First-principles data

optB86b-vdW predicts that the (010) surface of SnGeBi2Se5 [Cm] (11.6 Å film) (remark: doubtful: it includes the strain energy of another functional's geometry) has a surface energy of 0.33 J/m².